SiGeN<sub>2</sub>O (Cc) was studied in SCAN (remark: doubtful), where its hole effective mass (harmonic mean over directions) equals 5.013 m₀.